Simulation summary

Formula  System  Functional  Oxygen-17 hyperfine interaction tensor eigenvalue closest to zero [MHz]  Intermediate-magnitude principal value of the ¹⁷O hyperfine tensor [MHz]  ¹⁷O HFC principal value A_ii (greatest in magnitude) [MHz]  Core contribution to the ¹⁷O Fermi contact term [MHz]
corundum (aluminum(III) oxide)  Pt replacing Al, charge -1, spin 1, about C3 symmetry, nucleus: O with 3 Al at 1.81 to 1.95 Å and 1 Pt at 2.22 Å, 2.22 Å from the atom with the most spin, mean of 3 alike  HSE06  -30.5  -30.6  -58.3  6.87
m-hafnium(IV) oxide  N–Ti defect pair (N_O–Ti_Hf), charge +2, spin 1/2, on the O site with 3 Hf at a mean 2.08 Å, about C1 symmetry, nucleus: O with 1 N at 1.37 Å, 2 Hf at 2.23 to 2.26 Å and 1 Ti at 2.26 Å, 1.37 Å from the atom with the most spin  HSE06  5.49  11.4  -52.0  15.4